| Formula | Symmetry | System | Theory | Remark | Result |
|---|---|---|---|---|---|
| Cs<sub>3</sub>Al<sub>2</sub>Sb<sub>3</sub> | P2<sub>1</sub>/m | Al<sub>Sb</sub>, site 2e at 0.32 0.25 0.46 | r2SCAN+rVV10 with HSE06 band edges | - | zero-phonon line (ZPL) for electron capture at q = +1 0.80 eV; relaxation energy E<sub>rel</sub> (electron capture, initial charge +1) 0.43 eV; mean energy of the phonons coupled to electron capture by a center of charge +1 18 meV; Huang–Rhys factor S (lower bound, electron capture, q = +1) 23.5; classical barrier for nonradiative electron capture in the +1 charge state 0.08 eV; peak emission energy E<sub>em</sub> for electron capture at charge +1 (if radiative) 0.36 eV |
| Ge2ON2 | Cmc21 | N on Ge's site, in equilibrium with the phases into which the crystal would decompose | r2SCAN with HSE06 band edges | - | E<sub>form</sub> at the VBM (q = +1) 5.72 eV; E<sub>form</sub> at the VBM (q = 0) 8.04 eV; E<sub>form</sub> at the VBM (q = -1) 10.47 eV; E<sub>form</sub> at the VBM (q = -2) 14.28 eV; E<sub>form</sub> at the VBM (q = -3) 19.10 eV |
| baddeleyite-type hafnium oxide | - | Mg<sub>Hf</sub>-W<sub>Hf</sub> | r2SCAN | the host may rearrange around Mg_Hf–W_Hf(+2) | binding energy for Mg<sub>Hf</sub>[0] + W<sub>Hf</sub>[+2] -> (Mg<sub>Hf</sub>-W<sub>Hf</sub>)[+2] (isolated defects minus complex) 0.30 eV |
| SrCuScSe2S | Cmcm | N on Se's site, in the growth that favours it most | r2SCAN with HSE06 band edges | further charges may be stable | E<sub>form</sub> at the VBM (q = 0) 3.04 eV; E<sub>form</sub> at the VBM (q = -1) 3.18 eV |
| Cu3AsO4 | P-43m | (331) surface, ending in O over O, 2 Cu (out of Cu3As) and O | r2SCAN | - | work function Φ 5.53 eV |
| ErIrGa | Pnma | (001) facet, outermost layer Er, subsurface Ir | r2SCAN | - | γ<sub>surf</sub> 1.65 J m-2 |
| La<sub>8</sub>Cu<sub>7</sub>O<sub>19</sub> | C2/c | - | r2SCAN | - | enthalpy of formation -2.47 eV per atom |
| Re<sub>3</sub>S<sub>4</sub>Br | P2<sub>1</sub>/c | (011) facet, outermost layer Br, subsurface S, from the bulk band edges | HSE06 | - | ionization energy 7.04 eV |